Calculated properties

* (2×2)-O_fcc/Ir(111) at θ_O = 0.25, surface Ir atom (bonded to 9 Ir, and to N of the adsorbate; 1.1 Å below the adsorbate-free surface's top heavy atom) beside intact adsorbed trisilylamine, surface coverage 0.98 nm⁻²: PBEsol ΔSCF on r2SCAN+rVV10 geometries (remark: its lab check passed, but had no case like this; at best metastable, as a reacted form is lower) Ir 4f7/2 binding energy (referenced to the Fermi level, calibrated to one measured line) 60.36 eV, Ir 4f7/2 core-level shift with respect to the substrate line -0.44 eV